Calculated properties

bare W(110) versus amorphous SiO2 with 4.1 OH per nm², initial uptake of MoOCl4 after the inhibitor butanal (100 Pa; a full layer wherever it stays), precursor at 10 Pa by transition-state theory on r2SCAN+rVV10 (no better than guessing on published processes) (remark: this method missed its lab check on sticking probabilities; first steps on ideal surfaces, not a film's selectivity; one patch of a glass that a learned potential made; the slab has a lower form; this approach missed its lab check on selectivity; uptake on W(110) is rough) → orders of magnitude by which uptake on W(110) is faster than on SiO₂ at 250 °C 0.8